| compound | symmetry | theory | remark | highest-frequency Γ mode without LO–TO splitting [cm-1] |
|---|---|---|---|---|
| Ba2CuTeO6 | C2/m | SCAN | without LO-TO splitting | 703 |
| Nb2CAs MAX phase | P6_3/mmc | optB88-vdW | without LO-TO splitting | 596 |